2H-MoTe2 (space group P63/mmc), Na on Mo's site, in the growth that favours it most, with chemical potentials relative to the elements of -1.61 eV for Na and -0.75 eV for Mo by r2SCAN+rVV10 with HSE06 band edges (remark: not checked against measurements) -> formation energy with Fermi level at valence band top (charge +1) 3.83 eV, formation energy with Fermi level at valence band top (charge 0) 3.94 eV, formation energy with Fermi level at valence band top (charge -1) 4.36 eV, formation energy with Fermi level at valence band top (charge -2) 5.06 eV, formation energy with Fermi level in mid gap 3.76 eV
GB diffusion of Cl in the Σ5 (210)[001] symmetric tilt GB of fcc Ir by RPBE (remark: the same calculation in r2SCAN missed its lab check) -> segregation energy from its most stable site in bulk Ir (negative if bound) -2.00 eV
the aqueous cleavage of the Si-O bond of SiF3-OSiH3 (a cluster model of SiO2) by HF, 6 further explicit waters, etchant at 1 mol/L, associative path by ωB97M-V/SMD//B3LYP-D4 (remark: this method missed its lab check; in ωB97M-V/SMD it lies below a neighboring minimum, so is no barrier from that side) -> Gibbs energy of the third transition state relative to the separated reactants (H transfer, 25 °C) -11.5 kJ/mol
disilicon dinitride oxide, N recoil, sinoite structure, c < b < a, PKA bonded to 3 Si, 200-atom supercell, 0 K, recoil along [-0.82 0.89 1], 38° from the direction to a bonded neighbor, impact parameter 1.0 Å with the O atom 2.5 Å ahead, single trajectory, PKA energy 20.6 eV by r2SCAN molecular dynamics -> number of vacant N sites left 1, number of vacant O sites left 0.00, number of vacant Si sites left 0.00, number of atoms left out of place (interstitial, shifted or on another element's site) 2, number of atoms that took a like atom's site 0.00, final distance of the struck atom from its site 3.2 Å
the gas-phase protolysis Ir(hfac)(CO)2 + CH3OH → Ir(CH3O)(CO)2 + Hhfac, Hhfac: hexafluoroacetylacetone (enol), hfac: hexafluoroacetylacetonate by r2SCAN-D4//ωB97X-D3(BJ) (remark: the same calculation in ωB97M-V missed its lab check on transition metals' reaction enthalpies) -> reaction enthalpy at 298 K 135.5 kJ/mol
alpha-quartz GeO2 (space group P3121), F on O's site next to Y on Ge's site, charge +1, spin 1/2, about C1 symmetry, nucleus: Ge with 4 O at 1.73 to 1.74 Å, 3.6 Å from the atom with the most spin by HSE06 -> quadrupole coupling eQVzz/h of ⁷³Ge -10.6 MHz, field-gradient asymmetry η 0.83, net spin on the atom (in its Voronoi cell) -0.001 electrons
aqueous-phase Si–O bond rupture by H2F3⁻ in a strained SiO2 model (Si(OH)2-O unit of the Si(OH)2O(SiH2O) ring), explicit solvation by 3 further H2O, 1 mol dm⁻³ etchant, by an associative mechanism by ωB97M-V/SMD//B3LYP-D4 (remark: this method missed its lab check) -> Gibbs energy barrier at 25 °C (largest rise from the reactants or any minimum reached first) 23.2 kJ/mol, log10 of the Eyring rate per bond in s⁻¹ (25 °C, 1 mol/L of etchant) 8.7, log10 of the second-order Eyring rate constant per bond in L mol⁻¹ s⁻¹ (25 °C, dilute limit) 8.7
reaction Ti(N(CH3)2)(NH3)(Cp)* → Ti(N(CH3)2)(Cp)* + NH3* on N/Ti-terminated TiN(100) by harmonic transition-state theory on r2SCAN+rVV10//rev-vdW-DF2 (remark: the same calculation in rev-vdW-DF2 missed its lab check on barriers) -> log10 of the forward rate constant in s⁻¹ (200 °C) 12.8, log10 of the forward rate constant in s⁻¹ (300 °C) 12.8, log10 of the forward rate constant in s⁻¹ (400 °C) 12.8, log10 of the backward rate constant in s⁻¹ (300 °C, per site at unit coverages) 8.6
copper (space group Fm-3m), atomic iodine adsorbed on the (100) surface, unreconstructed vicinal (9 -1 1) surface, steps along [011], terrace width 11.4 Å, one I per 7.6 Å of step length, I at a mid-terrace site coordinated to 4 terrace Cu by PBEsol (remark: converged only to about 0.04 eV) -> change in the work function from the clean surface's -0.18 eV
CaMgSi2O6 with an amorphous structure, reaction Ca-O + H2 → Ca-H + H-O of one molecule with one Ca-O bond, lowest among the bonds of this kind examined by PBE0-D3(BJ) on r2SCAN+rVV10 geometries (remark: barely checked against measurements; a learned potential made the glass; probably about 0.2 eV too low, to judge by coupled cluster on molecules; the search is unsure in glasses with a metal; the attacked bond doesn't fully break) -> transition-state energy (relative to the free gas and the empty glass) 0.77 eV
4-atom niobium nucleus on the clean MgO(100) surface, lowest-energy isomer identified, without surface reaction by rev-vdW-DF2 (remark: the same calculation in r2SCAN+rVV10 missed its lab check; the program warned about an electronic state) -> binding energy per atom against free atoms (positive if bound) 4.70 eV
amorphous In-Ga-Zn-O (In:Ga:Zn = 2:1:1), Zn atom (bonded to 4 O at 1.93 to 2.02 Å), sample 8, generated by quenching, no defect introduced by r2SCAN with semicore states (remark: such values missed their lab check; a learned potential made the glass) -> quadrupole coupling C_Q of ⁶⁷Zn 18.5 MHz